| compound | symmetry | system | theory | mean hole mass by G0W0 [mₑ] |
|---|---|---|---|---|
| monoclinic AlGeO3 | P2_1/c | - | G₀W₀@r2SCAN, with spin-orbit coupling where it matters, averaged at 300 K, over all directions | 3.43 |
| trigonal ScGeS3 | P-31m | - | G₀W₀@r2SCAN, with spin-orbit coupling where it matters, averaged at 300 K, over all directions | 1.73 |
| ThHf3Zr4O16 | I-4m2 | start: r²SCAN, carriers: holes | G₀W₀@r2SCAN, with spin-orbit coupling where it matters, averaged at 300 K, over all directions | 3.80 |
| ZrSnSi2Se6 | Pc | - | G₀W₀@r2SCAN, with spin-orbit coupling where it matters, averaged at 300 K, over all directions | 0.92 |
| Al2Ge4O9 | R3 | start: r²SCAN, carriers: holes | G₀W₀@r2SCAN, with spin-orbit coupling where it matters, averaged at 300 K, over all directions | 0.61 |
| tetragonal HfGe2O6 | P4_2/mnm | start: r²SCAN, carriers: holes | G₀W₀@r2SCAN, with spin-orbit coupling where it matters, averaged at 300 K, over all directions | 2.13 |
| orthorhombic ZnSiAs2 | I2_12_12_1 | start: r²SCAN, carriers: holes | G₀W₀@r2SCAN, with spin-orbit coupling where it matters, averaged at 300 K, over all directions | 0.41 |
| trigonal BiMg2AlTe2 | P3m1 | start: r²SCAN, carriers: holes | G₀W₀@r2SCAN, with spin-orbit coupling where it matters, averaged at 300 K, over all directions | 0.16 |
| ZrO2 | Pca21 | - | G₀W₀@r2SCAN, with spin-orbit coupling where it matters, averaged at 300 K, over all directions | 2.04 |
| Ca3MgGe2Te2O14 | C2/m | start: r²SCAN, carriers: holes | G₀W₀@r2SCAN, with spin-orbit coupling where it matters, averaged at 300 K, over all directions | 1.67 |
| rhombohedral ScRhO3 | R3c | - | G₀W₀@r2SCAN, with spin-orbit coupling where it matters, averaged at 300 K, over all directions | 5.87 |
| LiGa2SbTe2 | I-4m2 | start: r²SCAN, carriers: holes | G₀W₀@r2SCAN, with spin-orbit coupling where it matters, averaged at 300 K, over all directions | 0.42 |